Calculated properties

Formula, Space group, Case, Method, Remark, Result
As₄Bi₄GaIn₇, Pm, -, r2SCAN, -, formation energy per atom -0.18 eV per atom
KLuTe₂, P6₃/mmc, -, LDA, -, formation energy per atom -1.33 eV per atom
GaNi₃, I4/mmm, -, PET-MAD-S 1.6 (machine-learned potential), -, atomic volume 11.0 Å3/atom
Cd₄S₄SeZn, P1, -, Stillinger-Weber (force field), -, atomic volume 24.4 Å3/atom
As₄CdGa₄Se, Cm, -, PBEsol, doubtful: it relaxed to a cell whose proportions differ from the given one's by over 8%, hole eff. mass (directional harmonic avg.) 0.052 m₀
Mn3Se4, Fd-3m, on the lattice of Ni3Se4, PBEsol, -, DOS near E_F (about ±0.4 eV) 0.863 states/eV per atom; spin polarization around the Fermi energy -57.58 %; Hill-averaged shear modulus G_H 19.15 GPa; VRH Young's modulus 53.98 GPa; elastic modulus C11 126.4 GPa; elastic modulus C12 85.33 GPa
In₃Pd₄, R3̄, +2.25% uniaxial deformation along [11̄00], PET-OMAD-S (machine-learned potential), -, atomic volume 16.8 Å3/atom
XeCl2, I4/mmm, -, HSE06+D3, doubtful: two programs disagree under rVV10, theoretical min. direct gap 4.746 eV